Relaxed structures from a DFT study of the reaction Al(N(CH3)2)3* → Al(N(CH3)2)2* + N(CH3)2* on Al/Ni-terminated NiAl(110) precovered with 3.0 (Cp) per nm²

They can include metastable forms and reference structures, such as a clean host or a free molecule. Learned potentials proposed many of the starting structures, and made any amorphous part.

A slab (Al56C25H25Ni56), relaxed in rev-vdW-DF2 with the first 56 atoms held:
162
Lattice="14.112 0 0 -4.704 11.6418 0 0 0 25" pbc="T T F"
Ni 0 0 6
Ni 7.056 0 6
Al 4.704 0.832 6
Al 11.76 0.832 6
Ni 2.352 1.663 6
Ni 9.408 1.663 6
Al 0 2.495 6
Al 7.056 2.495 6
Ni 4.704 3.326 6
Ni 11.76 3.326 6
Al 2.352 4.158 6
Al 9.408 4.158 6
Ni 0 4.989 6
Ni 7.056 4.989 6
Al -2.352 5.821 6
Al 4.704 5.821 6
Ni 2.352 6.652 6
Ni 9.408 6.652 6
Al 0 7.484 6
Al 7.056 7.484 6
Ni -2.352 8.316 6
Ni 4.704 8.316 6
Al 2.352 9.147 6
Al 9.408 9.147 6
Ni 0 9.979 6
Ni 7.056 9.979 6
Al -2.352 10.81 6
Al 4.704 10.81 6
Ni 3.528 0 8.037
Ni 10.584 0 8.037
Al 1.176 0.832 8.037
Al 8.232 0.832 8.037
Ni 5.88 1.663 8.037
Ni 12.936 1.663 8.037
Al 3.528 2.495 8.037
Al 10.584 2.495 8.037
Ni 1.176 3.326 8.037
Ni 8.232 3.326 8.037
Al -1.176 4.158 8.037
Al 5.88 4.158 8.037
Ni 3.528 4.989 8.037
Ni 10.584 4.989 8.037
Al 1.176 5.821 8.037
Al 8.232 5.821 8.037
Ni -1.176 6.652 8.037
Ni 5.88 6.652 8.037
Al 3.528 7.484 8.037
Al 10.584 7.484 8.037
Ni 1.176 8.316 8.037
Ni 8.232 8.316 8.037
Al -1.176 9.147 8.037
Al 5.88 9.147 8.037
Ni -3.528 9.979 8.037
Ni 3.528 9.979 8.037
Al 1.176 10.81 8.037
Al 8.232 10.81 8.037
Al 4.706 0.816 10.013
Ni 4.694 3.3 10.007
Al 2.354 4.159 10.024
Ni 0.004 5 10.043
Al 4.704 5.789 10.034
Ni 9.391 6.611 10.032
Ni 2.347 6.655 10.043
Al 7.054 7.46 10.049
Al 9.423 9.147 9.997
Ni 0.003 9.961 10.033
Ni 7.055 9.993 10.04
Al -2.331 10.817 10.047
Ni 0.014 0.01 10.128
Al 11.799 0.843 10.075
Ni 9.421 1.638 10.086
Ni 2.346 1.671 10.057
Al -0.001 2.491 10.083
Al 7.067 2.485 10.063
Ni 11.766 3.307 10.078
Al 9.412 4.123 10.076
Ni 7.104 4.973 10.135
Al -2.32 5.838 10.065
Al -0.026 7.465 10.086
Ni -2.317 8.335 10.078
Ni 4.691 8.297 10.149
Al 2.37 9.152 10.06
Al 4.687 10.777 10.059
Ni 2.371 11.627 10.088
Ni 5.83 1.615 11.93
Ni 10.622 4.992 11.922
Ni 5.848 6.608 11.934
Ni 1.189 8.304 11.915
Ni 8.283 8.329 11.886
Ni -3.524 9.972 11.914
Ni 5.889 11.613 11.9
Ni 3.562 0.012 11.953
Ni 8.203 3.332 12.029
Ni 1.232 3.36 11.953
Ni 3.505 4.95 11.961
Al 10.553 7.473 12.031
Ni 13.004 1.621 12.114
Al 5.817 4.124 12.115
Al -1.144 4.158 12.104
Ni 3.532 9.921 12.097
Al 1.149 10.794 12.122
Al 1.264 0.817 12.23
Al 8.233 0.821 12.2
Al 10.6 2.446 12.225
Al 3.551 2.491 12.189
Al 1.192 5.807 12.162
Ni -1.164 6.666 12.168
Al 3.506 7.398 12.218
Al 5.959 9.106 12.162
Al 8.251 10.756 12.209
Al -1.157 9.187 12.306
Al 8.257 5.844 12.434
H 8.079 3.583 13.815
C 8.686 2.63 13.942
C 13.339 1.263 14.311
H 7.52 7.071 14.341
C 3.54 9.333 14.269
C 4.876 9.841 14.3
H 5.128 10.897 14.346
H 12.715 2.149 14.433
H -2.054 6.288 14.405
C -1.294 7.071 14.355
H -2.637 8.891 14.444
C 0.65 1.257 14.527
H 6.996 1.28 14.533
C 10.027 2.731 14.491
H 10.598 3.662 14.466
C 3.634 7.91 14.517
C -1.622 8.493 14.476
H 2.65 9.927 14.467
C 8.064 1.498 14.588
H 1.266 2.153 14.598
C 8.093 6.168 14.575
C 5.768 8.755 14.55
C 8.179 11.562 14.56
H 2.796 7.251 14.732
C 4.988 7.578 14.695
H 7.134 11.287 14.672
H 6.829 8.855 14.77
H 5.366 6.587 14.927
H 10.107 7.153 14.911
C 9.296 10.764 14.886
C -3.662 11.584 14.863
C -0.006 6.914 14.956
H 0.502 5.957 15.087
C -0.539 9.127 15.129
H 9.273 9.699 15.113
H -2.644 11.264 15.072
H 6.442 4.748 15.235
C 9.401 6.378 15.202
C 7.447 5.143 15.392
C 0.444 8.16 15.412
H -0.473 10.191 15.357
C 10.156 1.734 15.49
C 8.968 0.997 15.552
H 1.385 8.358 15.917
H 11.023 1.589 16.132
H 8.764 0.181 16.244
C 9.537 5.504 16.256
C 8.325 4.739 16.373
H 10.41 5.409 16.902
H 8.146 3.952 17.105
